{"compound": "cubic double perovskite Sr2MnTeO6", "method": "DFT-r2SCAN", "remark": "not the ground state", "volume [Å³/atom]": 13.0}